First-principles data

Fe3C-type Pt3Si by r²SCAN => heat of formation -0.53 eV per atom; vs experiment: Pt3Si (phase not stated): formation enthalpy -211 kJ/mol (298 K)
CuGa2AsS2 in I-4m2 by r²SCAN => heat of formation -0.59 eV per atom
K2TeOF4 in Cmcm by r2SCAN+rVV10 => heat of formation -2.48 eV per atom
Sc3AsSe2 in C2/c by r²SCAN => heat of formation -1.78 eV per atom
Ag2CdSnSeS3 in Pc by r2SCAN+rVV10 => heat of formation -0.42 eV per atom
La2Y2O in P4/mmm by r2SCAN+rVV10 => heat of formation -1.26 eV per atom
TaMo2 in Fd-3m by r2SCAN+rVV10 => heat of formation 0.05 eV per atom
YNi2Ge2 in I4/mmm by r2SCAN+rVV10 => heat of formation -0.73 eV per atom
Tc8Co in I4/mmm by r²SCAN => heat of formation 0.19 eV per atom
Ca3Ti2O7 in Cmc21 by HSE06+D3 => heat of formation -3.33 eV per atom; vs experiment: formation enthalpy -3950.5 kJ/mol, or -3.412 eV/atom (298 K)
Ni5SnSe2 in I4/mmm by PBEsol => heat of formation -0.30 eV per atom
KNaTeO3 in P-3 by HSE06 => heat of formation -1.45 eV per atom
PtSi3P2 in P1 by r2SCAN+rVV10 => heat of formation -0.46 eV per atom
1T-VSe2 by r2SCAN+rVV10 => heat of formation -0.85 eV per atom
Y5Te7 in C2/m by r2SCAN+rVV10 => heat of formation -1.65 eV per atom
Hf2AlGe3 in Amm2 by r²SCAN => heat of formation -0.52 eV per atom
Sc4SiS2 in R-3m by r²SCAN => heat of formation -1.36 eV per atom
SrMg2N2 in P-3m1 by HSE06 => heat of formation -0.71 eV per atom
Ti2CuSb3 in P-4m2 by r2SCAN+rVV10 => heat of formation -0.35 eV per atom
V4O5F7 in P1 by r2SCAN+U => heat of formation -2.77 eV per atom
AgZnGaTe3 in C2221 by HSE06 => heat of formation -0.47 eV per atom
La5Si3N9 in Cmce by r²SCAN => heat of formation -1.59 eV per atom
Sr4V4O11 in C2 by r²SCAN => heat of formation -2.97 eV per atom
CaMg4Cd2 in P42/mnm by r²SCAN => heat of formation -0.15 eV per atom
Zr4Pt2N in Fd-3m by r²SCAN => heat of formation -1.31 eV per atom
In2GeS4 in C2/m by r²SCAN => heat of formation -0.56 eV per atom
Hf4SiN2 in Cmcm by r²SCAN => heat of formation -1.35 eV per atom
Zr2AlN in P63/mmc by r²SCAN => heat of formation -1.20 eV per atom
NaCaBiF6 in P3 by r²SCAN => heat of formation -3.26 eV per atom
ordered Hf0.2Ti0.8Te2 in P-3m1 by r2SCAN+rVV10 => heat of formation -0.85 eV per atom
K2NaMoF6 in Fm-3m by r2SCAN+U => heat of formation -3.01 eV per atom
MgHfN2 in Pnma by r²SCAN => heat of formation -1.43 eV per atom